Simulation summary

monoclinic W4MoGe5Si5 in Cm, neutral W antisite on the Si site (W_Si) (site 4 of 5), 30 atoms per supercell, pure elements as reference / PBEsol / energy of formation 3.38 eV
tetragonal Ag6TaNbS8 in P-4m2, neutral S-site vacancy (V_S) (next to 3 Ag and 1 Nb), 32 atoms per supercell, pure elements as reference / PBEsol / energy of formation 2.72 eV
TaNbN in P-3m1, neutral N vacancy (next to 6 Ta), 24-atom cell, from the pure elements / r2SCAN / energy of formation 2.78 eV
LaPO4 in P21/c, neutral H interstitial, 24-atom cell, from the pure elements / r2SCAN / energy of formation 3.47 eV